First-principles data

A neutral Te-on-Li antisite in LiNbTe2 (P63/mmc) (32-atom cell, from the pure elements) was studied in MS0 (remark: doubtful: it includes the strain energy of another functional's geometry), where its formation energy E_f equals 4.58 eV.
Within GFN1-xTB (tight binding), vanadium replacing molybdenum in W2TiMoS8 (#156) (1 in 4) (remark: doubtful: it relaxed to a cell whose proportions differ from the given one's by over 8%) is found to have a DOS within ~0.4 eV of EF of 0.402 states/eV per atom.